Compound	Space group	Case	Functional	Remark	Result
tetragonal CoAl8	I4/mmm	-	HSE12s	without LO-TO splitting	maximum zone-center phonon frequency (no LO-TO splitting) 370 cm⁻¹
tetragonal AgAlSiTe4	I-4	uniaxially strained by +1.6% along [001]	B1WC	-	volume 29.6 Å^3/atom
Rb2SnH5F	I4mm	+2.25% uniaxial strain along [100], other dimensions held	HSE06 hybrid DFT	-	average nearest-neighbor distance ⟨d_NN⟩ 2.129 Å; minimum first-shell distance around F 2.175 Å; maximum distance from F to its first-shell neighbors 2.175 Å
La2S2Te	R3m	-	rev-vdW-DF2	-	stiffness matrix element C33 26.62 GPa; stiffness matrix element C44 6.88 GPa; Voigt-Reuss-Hill Poisson ratio ν_VRH 0.334